Simulation summary

## MoSi2 (moly disilicide) (space group I4/mmm), freestanding [100]-oriented nanowire, 1.65 nm in diameter,, periodic Mo17Si34 cell of 51 atoms, current parallel to the wire, at 300 K
PBEsol + non-self-consistent spin-orbit coupling on rescaled r²SCAN geometries results
remark: not checked against measurements; functionals differ widely on its moments; its moments gain little, and may vanish with more k-points; the k-mesh may miscount a channel
conductance in the ballistic limit: 8.76 G₀
specific ballistic conductance Gb/A: 0.320 ×10¹⁵ S/m²
(G_bal/A)/(G_bal/A)_bulk: 2.74
conductivity ratio σ/σ_bulk assuming equal, constant relaxation times: 1.16

## Au (gold) (space group Fm-3m), freestanding [111]-oriented nanowire, 0.77 nm in diameter,, longitudinal transport at 300 K, 19 atoms per period
PBEsol + non-self-consistent spin-orbit coupling on rescaled r²SCAN geometries results
remark: not checked against measurements; partly reconstructed from the ideal cut
conductance in the ballistic limit: 3.85 G₀
specific ballistic conductance Gb/A: 0.653 ×10¹⁵ S/m²
(G_bal/A)/(G_bal/A)_bulk: 0.764
conductivity ratio σ/σ_bulk assuming equal, constant relaxation times: 0.485

## Pt (space group Fm-3m), free-standing 0.44 nm diameter [111] nanowire, 7 atoms per repeat, 300 K, current along the wire
DFT (PBEsol) results
remark: not checked against measurements
ballistic conductance Gb with EF shifted by -0.2 eV: 1.99 G₀
ballistic conductance Gb with EF shifted by -0.1 eV: 2.46 G₀
ballistic conductance Gb with EF shifted by +0.1 eV: 2.03 G₀
ballistic conductance Gb with EF shifted by +0.2 eV: 1.58 G₀

## Ag (metallic silver) (space group Fm-3m), freestanding [110]-oriented nanowire, 0.48 nm in diameter,, longitudinal transport at 300 K, 3 atoms per period
PBEsol + non-self-consistent spin-orbit coupling on rescaled r²SCAN geometries results
remark: not checked against measurements
conductance in the ballistic limit: 3.00 G₀
specific ballistic conductance Gb/A: 1.33 ×10¹⁵ S/m²
(G_bal/A)/(G_bal/A)_bulk: 1.44
conductivity ratio σ/σ_bulk assuming equal, constant relaxation times: 1.13

## NiAl (nickel monoaluminide) (space group Pm-3m), freestanding [110]-oriented nanowire, 0.61 nm in diameter,, periodic Al5Ni5 cell of 10 atoms, current parallel to the wire, at 300 K
DFT (r2SCAN) results
remark: not checked against measurements; magnetic here, unlike the bulk, perhaps spuriously; functionals differ widely on its moments; its moments gain little, and may vanish with more k-points
ballistic conductance Gb with EF shifted by -0.2 eV: 3.60 G₀
ballistic conductance Gb with EF shifted by -0.1 eV: 4.08 G₀
ballistic conductance Gb with EF shifted by +0.1 eV: 3.65 G₀
ballistic conductance Gb with EF shifted by +0.2 eV: 4.38 G₀

## W (wolfram) (space group Im-3m), freestanding [111]-oriented nanowire, 1.65 nm in diameter,, longitudinal transport at 300 K, 37 atoms per period
PBEsol on rescaled r²SCAN geometries results
remark: not checked against measurements
ballistic conductance Gb with EF shifted by -0.2 eV: 25.9 G₀
ballistic conductance Gb with EF shifted by -0.1 eV: 27.1 G₀
ballistic conductance Gb with EF shifted by +0.1 eV: 31.2 G₀
ballistic conductance Gb with EF shifted by +0.2 eV: 32.9 G₀

## TiSi2 (titanium disilicide) (space group Fddd), freestanding [010]-oriented nanowire, 1.32 nm in diameter,, a < b < c setting, 81 atoms per wire unit cell, composition Ti27Si54, T = 300 K, transport along the wire axis
DFT (r2SCAN) results
remark: not checked against measurements; partly reconstructed from the ideal cut; the k-mesh may miscount a channel
ballistic conductance Gb with EF shifted by -0.2 eV: 4.10 G₀
ballistic conductance Gb with EF shifted by -0.1 eV: 4.04 G₀
ballistic conductance Gb with EF shifted by +0.1 eV: 5.76 G₀
ballistic conductance Gb with EF shifted by +0.2 eV: 5.77 G₀

## RuSi (ruthenium monosilicide) (space group Pm-3m), freestanding [110]-oriented nanowire, 0.48 nm in diameter,, periodic Ru3Si3 cell of 6 atoms, current parallel to the wire, at 300 K
PBEsol + non-self-consistent spin-orbit coupling on rescaled r²SCAN geometries results
remark: not checked against measurements
ballistic conductance Gb with EF shifted by -0.2 eV: 2.65 G₀
ballistic conductance Gb with EF shifted by -0.1 eV: 1.81 G₀
ballistic conductance Gb with EF shifted by +0.1 eV: 1.00 G₀
ballistic conductance Gb with EF shifted by +0.2 eV: 1.34 G₀

## MoP (space group P-6m2), free-standing 0.48 nm diameter [0001] nanowire, 4 atoms per repeat, as Mo2P2, 300 K, current along the wire
RPBE on rescaled r²SCAN geometries results
remark: not checked against measurements; partly reconstructed from the ideal cut
ballistic conductance Gb with EF shifted by -0.2 eV: 1.57 G₀
ballistic conductance Gb with EF shifted by -0.1 eV: 0.0675 G₀
ballistic conductance Gb with EF shifted by +0.1 eV: 0.0383 G₀
ballistic conductance Gb with EF shifted by +0.2 eV: 0.739 G₀

## Cu (copper) (space group Fm-3m), freestanding [111]-oriented nanowire, 0.99 nm in diameter,, longitudinal transport at 300 K, 42 atoms per period
DFT (r2SCAN) results
remark: not checked against measurements
ballistic conductance Gb with EF shifted by -0.2 eV: 10.1 G₀
ballistic conductance Gb with EF shifted by -0.1 eV: 11.0 G₀
ballistic conductance Gb with EF shifted by +0.1 eV: 7.86 G₀
ballistic conductance Gb with EF shifted by +0.2 eV: 10.1 G₀

## CoSi (cobalt monosilicide) (space group P213), freestanding [100]-oriented nanowire, 0.43 nm in diameter,, periodic Co3Si3 cell of 6 atoms, current parallel to the wire, at 300 K
DFT (r2SCAN) results
remark: not checked against measurements; partly reconstructed from the ideal cut; magnetic here, unlike the bulk, perhaps spuriously; functionals differ widely on its moments
ballistic conductance Gb with EF shifted by -0.2 eV: 1.96 G₀
ballistic conductance Gb with EF shifted by -0.1 eV: 1.99 G₀
ballistic conductance Gb with EF shifted by +0.1 eV: 1.05 G₀
ballistic conductance Gb with EF shifted by +0.2 eV: 0.999 G₀

## CuAl2 (copper dialuminide) (space group I4/mcm), freestanding [110]-oriented nanowire, 0.62 nm in diameter,, periodic Al12Cu6 cell of 18 atoms, current parallel to the wire, at 300 K
PBEsol on rescaled r²SCAN geometries results
remark: not checked against measurements; run without spin, though it may be magnetic
ballistic conductance Gb with EF shifted by -0.2 eV: 3.27 G₀
ballistic conductance Gb with EF shifted by -0.1 eV: 4.04 G₀
ballistic conductance Gb with EF shifted by +0.1 eV: 5.97 G₀
ballistic conductance Gb with EF shifted by +0.2 eV: 5.98 G₀

## NbAs (niobium monoarsenide) (space group I41md), freestanding [100]-oriented nanowire, 1.02 nm in diameter,, periodic Nb8As8 cell of 16 atoms, current parallel to the wire, at 300 K
PBEsol on rescaled r²SCAN geometries results
remark: not checked against measurements; partly reconstructed from the ideal cut; very sensitive to the Fermi level
ballistic conductance Gb with EF shifted by -0.2 eV: 4.25 G₀
ballistic conductance Gb with EF shifted by -0.1 eV: 3.22 G₀
ballistic conductance Gb with EF shifted by +0.1 eV: 2.45 G₀
ballistic conductance Gb with EF shifted by +0.2 eV: 3.17 G₀

## RhSi (space group P213), free-standing 0.84 nm diameter [100] nanowire, 20 atoms per repeat, as Rh10Si10, 300 K, current along the wire
DFT (r2SCAN) results
remark: not checked against measurements
conductance in the ballistic limit: 2.51 G₀
specific ballistic conductance Gb/A: 0.355 ×10¹⁵ S/m²
(G_bal/A)/(G_bal/A)_bulk: 3.71
conductivity ratio σ/σ_bulk assuming equal, constant relaxation times: 2.80

## Ta (space group Im-3m), free-standing 0.83 nm diameter [110] nanowire, 14 atoms per repeat, 300 K, current along the wire
DFT (r2SCAN) results
remark: not checked against measurements; magnetic here, unlike the bulk, perhaps spuriously; functionals differ widely on its moments; very sensitive to the Fermi level
ballistic conductance Gb with EF shifted by -0.2 eV: 4.73 G₀
ballistic conductance Gb with EF shifted by -0.1 eV: 4.98 G₀
ballistic conductance Gb with EF shifted by +0.1 eV: 4.89 G₀
ballistic conductance Gb with EF shifted by +0.2 eV: 4.06 G₀

## WSi2 (tungsten silicide) (space group I4/mmm), freestanding [001]-oriented nanowire, 0.77 nm in diameter,, periodic W9Si18 cell of 27 atoms, current parallel to the wire, at 300 K
RPBE on rescaled r²SCAN geometries results
remark: not checked against measurements; the k-mesh may miscount a channel; run without spin, though it may be magnetic
ballistic conductance Gb with EF shifted by -0.2 eV: 6.60 G₀
ballistic conductance Gb with EF shifted by -0.1 eV: 7.95 G₀
ballistic conductance Gb with EF shifted by +0.1 eV: 5.29 G₀
ballistic conductance Gb with EF shifted by +0.2 eV: 4.47 G₀